Simulation summary

A two-dimensional (2D) nanosheet of TaS2 (tantalum disulphide) was studied in r²SCAN+D3(BJ), where its work function equals 5.11 eV.